Simulation summary

According to HSE06, interstitial W in diamond cubic Si in Fd-3m (charge +1, spin 1/2, about C3v symmetry, nucleus: Si with 4 Si at 2.34 to 2.35 Å, 4.84 Å from the atom with the most spin) (remark: sensitive to the k-mesh; rough, as it's sensitive to the k-mesh; the isotropic part lacks core polarization) has a ²⁹Si A-tensor principal component of least magnitude of -37.9 MHz, a ²⁹Si hyperfine parameter A2 (principal values ordered by magnitude) of -37.9 MHz and a largest-magnitude principal value of the ²⁹Si hyperfine tensor of -63.6 MHz.
According to HSE06, a Cu dopant on a Si site (CuSi) in α-quartz silicon dioxide (charge -2, spin 1/2, about C2 symmetry, nucleus: Si with 4 O at 1.55 to 1.65 Å, 3.12 Å from the atom with the most spin, mean of 2 alike) (remark: the isotropic part lacks core polarization) has a ²⁹Si A-tensor principal component of least magnitude of 0.78 MHz, a ²⁹Si hyperfine parameter A2 (principal values ordered by magnitude) of 1.76 MHz and a largest-magnitude principal value of the ²⁹Si hyperfine tensor of 2.94 MHz.
According to HSE06, a complex of a Si vacancy and a F dopant on an O site (VSi–FO) in sinoite (disilicon dinitride oxide) (charge -1, spin 1, about C1 symmetry, nucleus: Si with 1 O at 1.63 Å and 3 N at 1.69 to 1.74 Å, 1.69 Å from the atom with the most spin) (remark: the isotropic part lacks core polarization) has a ²⁹Si A-tensor principal component of least magnitude of 12.6 MHz, a ²⁹Si hyperfine parameter A2 (principal values ordered by magnitude) of 16.0 MHz and a largest-magnitude principal value of the ²⁹Si hyperfine tensor of 16.3 MHz.
According to HSE06, an Au dopant on a Si site (AuSi) in β-trisilicon tetranitride (charge +1, spin 1, about C1 symmetry, nucleus: Si with 4 N at 1.69 to 1.77 Å, 3.3 Å from the atom with the most spin) (remark: the isotropic part lacks core polarization) has a ²⁹Si A-tensor principal component of least magnitude of 9.71 MHz, a ²⁹Si hyperfine parameter A2 (principal values ordered by magnitude) of 12.0 MHz and a largest-magnitude principal value of the ²⁹Si hyperfine tensor of 12.3 MHz.
According to HSE06, a complex of O at an interstitial site and N at an interstitial site (O_i–N_i) in 4H-carborundum (4H polytype, charge +2, spin 1/2, about Cs symmetry, nucleus: Si with 4 C at 1.85 to 1.90 Å, 2.77 Å from the atom with the most spin, mean of 2 alike) (remark: the isotropic part lacks core polarization) has a ²⁹Si A-tensor principal component of least magnitude of -44.1 MHz, a ²⁹Si hyperfine parameter A2 (principal values ordered by magnitude) of -44.4 MHz and a largest-magnitude principal value of the ²⁹Si hyperfine tensor of -68.5 MHz.
At the HSE06 level, Si on Al's site in α-Al2O3 in R-3c (charge 0, spin 1/2, about C3 symmetry, nucleus: Si with 3 O at 1.73 Å, part of the defect and with the most spin) (remark: this charge is never the stable one; the isotropic part lacks core polarization) shows a ²⁹Si A-tensor principal component of least magnitude of -2581 MHz, a ²⁹Si hyperfine parameter A2 (principal values ordered by magnitude) of -2581 MHz and a largest-magnitude principal value of the ²⁹Si hyperfine tensor of -2716 MHz.
According to HSE06, Si on Zn's site next to a vacancy of Zn in wurtzite ZnO in P63mc (charge +1, spin 1/2, about C1 symmetry, nucleus: Si with 4 O at 1.62 to 1.67 Å, part of the defect, 5.28 Å from the atom with the most spin) (remark: the isotropic part lacks core polarization) has a ²⁹Si A-tensor principal component of least magnitude of -0.10 MHz, a ²⁹Si hyperfine parameter A2 (principal values ordered by magnitude) of 0.17 MHz and a largest-magnitude principal value of the ²⁹Si hyperfine tensor of 0.19 MHz.